Computed values

orthorhombic In₂NP (Pmn2₁)
functional: DFT (PBEsol)
formation energy: 0.01 eV per atom